Calculated properties

AgCuTlInSe4 [I-4] by TPSS (remark: doubtful: it includes the strain energy of another functional's geometry) -> excess enthalpy over a mechanical mixture of I4̄2m AgCuIn₂Se₄ and I4̄2m AgCuTl₂Se₄ 0.433 meV per atom